Calculated properties

Formula & System & Method & Remark & Result \\
\hline
W-for-Hf substitution in a freestanding 1T-phase HfS$_{2}$ monolayer & - & r2SCAN+rVV10 & such values missed their lab check & (+2/+1) defect level above the top of the valence band 0.02 eV; (+2/+1) defect level below the bottom of the conduction band 1.60 eV; (+2/+1) transition level referenced to vacuum -6.69 eV; (+1/0) defect level above the top of the valence band 0.55 eV; (+1/0) defect level below the bottom of the conduction band 1.08 eV; (+1/0) transition level referenced to vacuum -6.16 eV \\
ferroelectric orthorhombic HfO$_{2}$ & $\mathrm{Si_{O}}$, Wyckoff 4a site, coordinated by 3 Hf and 1 O, mean neighbour distance 2.21 Å & G0W0@r2SCAN + r2SCAN relaxation energies & an unsure finite-size correction; the host's gap may be too narrow; not converged with the cell's size; not checked against measurements & (+6/+2) defect level above the top of the valence band 3.54 eV \\